Simulation summary

## Sr5Pd2Au in I4/mcm
r2SCAN results
electrons outside the atoms per formula unit: 0.09

## Zr2Ru in I4/mmm
r2SCAN results
electrons outside the atoms per formula unit: 0.11

## Ti5Te in Cmmm
r2SCAN results
electrons outside the atoms per formula unit: 0.32

## tetragonal CeScSi in I4/mmm, tetragonal
r2SCAN results
electrons outside the atoms per formula unit: 0.05

## Ca13Pd2 in P-1
r2SCAN results
electrons outside the atoms per formula unit: 0.66

## tetragonal Ti4ZnAl4 in I4/mmm, tetragonal
r2SCAN results
electrons outside the atoms per formula unit: 0.15

## tetragonal Ti3NiZn2 in P4mm, tetragonal
r2SCAN results
electrons outside the atoms per formula unit: 0.26

## CaMg14Ga in Amm2
r2SCAN results
electrons outside the atoms per formula unit: 0.40

## tetragonal Zr5Rh in P4/mmm, tetragonal
r2SCAN results
electrons outside the atoms per formula unit: 0.16

## tetragonal Y5Ni2Si in I4/mcm, tetragonal
r2SCAN results
electrons outside the atoms per formula unit: 0.12

## Mg13In3 in Amm2
r2SCAN results
electrons outside the atoms per formula unit: 0.89

## cubic SrMg22Ga6 in Fm-3m, cubic
r2SCAN results
electrons outside the atoms per formula unit: 1.97

## Y6BiS4 in Cmcm
r2SCAN results
electrons outside the atoms per formula unit: 0.20

## rhombohedral titanium (Ti) in R-3m, rhombohedral
r2SCAN results
electrons outside the atoms per formula unit: 0.07

## Ba6Ga2Bi in Immm
r2SCAN results
electrons outside the atoms per formula unit: 0.23

## Y4PdAl in F-43m
r2SCAN results
electrons outside the atoms per formula unit: 0.20